{"compound": "diffusion of the Si self-interstitial along the coincidence interface of tetragonal MoSi2(110) with Ti-terminated TiN(111)", "system": "4:9 supercell match, relative rotation 0.1°, with the strain (0.9% and 0.6%) applied to TiN", "method": "r2SCAN", "remark": "this method missed its lab check; an idealized interface; may depend on the cell's width", "migration barrier in the easiest direction minus the bulk's, plus the segregation energy [eV]": -0.96}
{"compound": "diffusion of the Si self-interstitial along the coincidence interface of tetragonal WSi2(110) with Ta-terminated WC-type TaN(0001)", "system": "4:9 supercell match, relative rotation 0.2°, with the strain (3.1% and 2.3%) applied to TaN", "method": "RPBE", "remark": "the same calculation in r2SCAN missed its lab check; an idealized interface", "migration barrier in the easiest direction minus the bulk's, plus the segregation energy [eV]": -2.13}